DFT results

W2SeS3 in P3m1 by r2SCAN+rVV10 => r2SCAN-BTE κ_l ∥ a at room temperature 130.09 W m⁻¹ K⁻¹, r2SCAN lattice thermal conductivity κ_L in the b direction at room temperature from the phonon Boltzmann equation 130.09 W m⁻¹ K⁻¹, c-axis κ_lat at room temperature from first-principles Boltzmann transport (r²SCAN) 1.75 W m⁻¹ K⁻¹, phonon mean free path at 50% cumulative lattice thermal conductivity at room temperature (BTE, r2SCAN) 267.5 nm, isotropic average of the lattice thermal conductivity tensor at room temperature without isotopic disorder (phonon Boltzmann equation, r2SCAN meta-GGA) 106.92 W m⁻¹ K⁻¹, fractional four-phonon contribution to the inverse lifetime of heat-carrying phonons at room temperature from Boltzmann transport theory at the r2SCAN level 4.8 %
cadmium zinc telluride CdZn2Te3 in Cc by DFT-r2SCAN => r2SCAN-BTE κ_l ∥ a at room temperature 6.27 W m⁻¹ K⁻¹, r2SCAN lattice thermal conductivity κ_L in the b direction at room temperature from the phonon Boltzmann equation 5.60 W m⁻¹ K⁻¹, c-axis κ_lat at room temperature from first-principles Boltzmann transport (r²SCAN) 6.08 W m⁻¹ K⁻¹, phonon mean free path at 50% cumulative lattice thermal conductivity at room temperature (BTE, r2SCAN) 173.3 nm, isotropic average of the lattice thermal conductivity tensor at room temperature without isotopic disorder (phonon Boltzmann equation, r2SCAN meta-GGA) 6.11 W m⁻¹ K⁻¹, fractional four-phonon contribution to the inverse lifetime of heat-carrying phonons at room temperature from Boltzmann transport theory at the r2SCAN level 16.7 %
SiTe in Cmc21 by r2SCAN+rVV10 => r2SCAN-BTE κ_l ∥ a at room temperature 13.23 W m⁻¹ K⁻¹, r2SCAN lattice thermal conductivity κ_L in the b direction at room temperature from the phonon Boltzmann equation 1.58 W m⁻¹ K⁻¹, c-axis κ_lat at room temperature from first-principles Boltzmann transport (r²SCAN) 13.89 W m⁻¹ K⁻¹, phonon mean free path at 50% cumulative lattice thermal conductivity at room temperature (BTE, r2SCAN) 27.7 nm, isotropic average of the lattice thermal conductivity tensor at room temperature without isotopic disorder (phonon Boltzmann equation, r2SCAN meta-GGA) 10.08 W m⁻¹ K⁻¹, fractional four-phonon contribution to the inverse lifetime of heat-carrying phonons at room temperature from Boltzmann transport theory at the r2SCAN level 9.7 %
lithium zinc indium fluoride LiZnInF6 in P321 by DFT-r2SCAN => r2SCAN-BTE κ_l ∥ a at room temperature 1.70 W m⁻¹ K⁻¹, r2SCAN lattice thermal conductivity κ_L in the b direction at room temperature from the phonon Boltzmann equation 1.70 W m⁻¹ K⁻¹, c-axis κ_lat at room temperature from first-principles Boltzmann transport (r²SCAN) 1.93 W m⁻¹ K⁻¹, phonon mean free path at 50% cumulative lattice thermal conductivity at room temperature (BTE, r2SCAN) 14.1 nm, isotropic average of the lattice thermal conductivity tensor at room temperature without isotopic disorder (phonon Boltzmann equation, r2SCAN meta-GGA) 1.78 W m⁻¹ K⁻¹, fractional four-phonon contribution to the inverse lifetime of heat-carrying phonons at room temperature from Boltzmann transport theory at the r2SCAN level 11.0 %
zincblende GeSi in F-43m by DFT-r2SCAN => r2SCAN-BTE κ_l ∥ a at room temperature 135.01 W m⁻¹ K⁻¹, r2SCAN lattice thermal conductivity κ_L in the b direction at room temperature from the phonon Boltzmann equation 135.01 W m⁻¹ K⁻¹, c-axis κ_lat at room temperature from first-principles Boltzmann transport (r²SCAN) 135.01 W m⁻¹ K⁻¹, phonon mean free path at 50% cumulative lattice thermal conductivity at room temperature (BTE, r2SCAN) 886.7 nm, isotropic average of the lattice thermal conductivity tensor at room temperature without isotopic disorder (phonon Boltzmann equation, r2SCAN meta-GGA) 204.64 W m⁻¹ K⁻¹, fractional four-phonon contribution to the inverse lifetime of heat-carrying phonons at room temperature from Boltzmann transport theory at the r2SCAN level 11.7 %
strontium gallium oxide SrGa4O7 in C2/c by DFT-r2SCAN => r2SCAN-BTE κ_l ∥ a at room temperature 4.41 W m⁻¹ K⁻¹, r2SCAN lattice thermal conductivity κ_L in the b direction at room temperature from the phonon Boltzmann equation 3.85 W m⁻¹ K⁻¹, c-axis κ_lat at room temperature from first-principles Boltzmann transport (r²SCAN) 6.34 W m⁻¹ K⁻¹, phonon mean free path at 50% cumulative lattice thermal conductivity at room temperature (BTE, r2SCAN) 36.5 nm, isotropic average of the lattice thermal conductivity tensor at room temperature without isotopic disorder (phonon Boltzmann equation, r2SCAN meta-GGA) 4.90 W m⁻¹ K⁻¹, fractional four-phonon contribution to the inverse lifetime of heat-carrying phonons at room temperature from Boltzmann transport theory at the r2SCAN level 11.7 %
cadmium zinc sulfide Cd4ZnS5 in R3m by DFT-r2SCAN => r2SCAN-BTE κ_l ∥ a at room temperature 7.83 W m⁻¹ K⁻¹, r2SCAN lattice thermal conductivity κ_L in the b direction at room temperature from the phonon Boltzmann equation 7.83 W m⁻¹ K⁻¹, c-axis κ_lat at room temperature from first-principles Boltzmann transport (r²SCAN) 6.96 W m⁻¹ K⁻¹, phonon mean free path at 50% cumulative lattice thermal conductivity at room temperature (BTE, r2SCAN) 107.0 nm, isotropic average of the lattice thermal conductivity tensor at room temperature without isotopic disorder (phonon Boltzmann equation, r2SCAN meta-GGA) 7.79 W m⁻¹ K⁻¹, four-phonon contribution to the total scattering rate of heat-carrying phonons at room temperature (r2SCAN) 27.5 %
LiNbO3-type ZnTiO3 in R3c by DFT-r2SCAN => r2SCAN-BTE κ_l ∥ a at room temperature 5.09 W m⁻¹ K⁻¹, r2SCAN lattice thermal conductivity κ_L in the b direction at room temperature from the phonon Boltzmann equation 5.09 W m⁻¹ K⁻¹, c-axis κ_lat at room temperature from first-principles Boltzmann transport (r²SCAN) 5.63 W m⁻¹ K⁻¹, phonon mean free path at 50% cumulative lattice thermal conductivity at room temperature (BTE, r2SCAN) 33.4 nm, isotropic average of the lattice thermal conductivity tensor at room temperature without isotopic disorder (phonon Boltzmann equation, r2SCAN meta-GGA) 5.31 W m⁻¹ K⁻¹, fractional four-phonon contribution to the inverse lifetime of heat-carrying phonons at room temperature from Boltzmann transport theory at the r2SCAN level 12.0 %